According to r²SCAN, the neutral Ni_{i} defect in Pt3NiSi4 in Pm (32-atom cell, from the pure elements) has a defect formation energy of 0.34 eV.
At the SevenNet-l3i5 (machine-learned potential) level, a neutral Si-on-N antisite (next to 3 Si and 1 Zn) in ZnSiN2 in R3m (28-atom cell, from the pure elements) shows a defect formation energy of 4.30 eV.
At the SevenNet-0 (machine-learned potential) level, the neutral V_{Ti} defect (site 2 of 3) in ordered TiGe0.75Si1.25 in C2 (36-atom cell, from the pure elements) shows a defect formation energy of 2.61 eV.
At the GGA-PBEsol level, the neutral V_{F} defect in α-aluminum trifluoride in R-3c (32-atom cell, F-rich) shows a defect formation energy of 6.84 eV.
At the r²SCAN level, the neutral V_{C} defect (site 1 of 5) in TaSi4C5 in P3m1 (40-atom cell, from the pure elements) shows a defect formation energy of 0.85 eV.
According to GGA-PBE, the neutral V_{Ru} defect (next to 1 Ge, 6 Ru and 6 Si) in ordered RuGe0.25Si0.75 in R3 (32-atom cell, from the pure elements) has a defect formation energy of 1.48 eV.
At the PBE+D3 level, the neutral Li_{i} defect in Sn2GeSiO8 in Cmm2 (24-atom cell, from the pure elements) (remark: doubtful: it includes the strain energy of another functional's geometry) shows a defect formation energy of -0.98 eV.
At the r²SCAN+D3(BJ) level, the neutral Se_{S} defect in ordered InSe0.75S0.25 in P3m1 (32-atom cell, from the pure elements) shows a defect formation energy of 0.13 eV.
According to r²SCAN, the neutral V_{S} defect (site 2 of 3) in TiP2S6 in Fdd2 (36-atom cell, from the pure elements) has a defect formation energy of 1.54 eV.
At the GGA-PBEsol level, the neutral V_{Fe} defect in BaFe2Al9 in P6/mmm (24-atom cell, from the pure elements) shows a defect formation energy of 1.53 eV.
At the PET-OMat-S+D3(BJ) (machine-learned potential) level, the neutral Sb_{Se} defect (3-fold site) in Sb2Se2Te in R3m (35-atom cell, from the pure elements) shows a defect formation energy of 0.71 eV.
According to r²SCAN+rVV10, the neutral V_{Sb} defect in tetragonal double perovskite Sr2GaSbO6 (40-atom cell, from the pure elements) has a defect formation energy of 13.26 eV.
At the r²SCAN+rVV10 level, the neutral V_{As} defect (next to 4 In) in GaInAsSb in P3m1 (36-atom cell, from the pure elements) (remark: doubtful: it includes the strain energy of another functional's geometry) shows a defect formation energy of 2.95 eV.
At the GGA-PBEsol level, a neutral Hf vacancy (site 2 of 2) in Hf2GeSiO8 in I-4 (24-atom cell, from the pure elements) shows a defect formation energy of 17.11 eV.
At the MS2 level, the neutral Si_{Ge} defect in ordered Ge0.1Si0.9 in R3m (40-atom cell, Ge-rich) (remark: doubtful: it includes the strain energy of another functional's geometry) shows a defect formation energy of -0.07 eV.
At the MACE-MPA-0 (machine-learned potential) level, a neutral P-on-Ga antisite (next to 3 P and 1 Sb) in Ga2Al2PSb3 in R3m (32-atom cell, from the pure elements) shows a defect formation energy of 1.83 eV.
According to PET-OMat-S (machine-learned potential), the neutral Si_{C} defect in Si4C3Ge in P6_3mc (32-atom cell, from the pure elements) has a defect formation energy of 1.73 eV.
At the GGA-PBE level, the neutral Li_{i} defect in Sr2HfZrO6 in C2/m (30-atom cell, from the pure elements) (remark: doubtful: it includes the strain energy of another functional's geometry) shows a defect formation energy of 2.71 eV.
At the GGA-PBEsol level, a neutral Ta vacancy (site 2 of 3) in Ta6AlSiC4 in P-6m2 (48-atom cell, from the pure elements) shows a defect formation energy of 3.58 eV.
According to MACE-MPA-0 (machine-learned potential), neutral vanadium on the Mo site in MoVSSe3 in P3m1 (24-atom cell, from the pure elements) (remark: doubtful: it includes the strain energy of another functional's geometry) has a defect formation energy of -0.01 eV.
According to GGA-PBE, the neutral V_{Ga} defect in ordered Ga0.125Al0.875 in Cmmm (32-atom cell, Ga-rich) (remark: doubtful: it includes the strain energy of another functional's geometry) has a defect formation energy of 0.36 eV.
According to GGA-PBEsol, the neutral V_{Sc} defect in YScAl2N4 in R-3m (32-atom cell, from the pure elements) has a defect formation energy of 9.40 eV.
At the revTPSS level, the neutral V_{Cs} defect in cesium calcium hydride in R-3m (under -1% of biaxial strain in the (111) plane (on the ordered crystal's own axes), 45-atom cell, from the pure elements) (remark: doubtful: it includes the strain energy of another functional's geometry) shows a defect formation energy of 3.91 eV.
At the GGA-PBEsol level, the neutral V_{Ge} defect (site 1 of 3) in Ge5C in I-4m2 (30-atom cell, Ge-rich) shows a defect formation energy of 0.32 eV.